Computed values

| Formula | Symmetry | Functional | Energy separation between the two highest valence bands [eV] |
|---|---|---|---|
| K3MgIn3Cl8 | #166 | r2SCAN+rVV10 | 0.00 |
| C20H28Br2N8 | #2 | r2SCAN+rVV10 | 0.73 |
| argyrodite-type Ag8SiS6 | #33 | r²SCAN | 0.00 |
| NaPr2(SO4)2F3 | #15 | r²SCAN | 0.00 |
| Sr2Ge2Se5 | P21/c | r2SCAN+rVV10 | 0.00 |
| Tl3SeI | P63/mmc | r2SCAN+rVV10 | 0.43 |
| Mg2OS | #59 | r²SCAN | 0.36 |
| C15H13ClN2O2 | #2 | r2SCAN+rVV10 | 0.04 |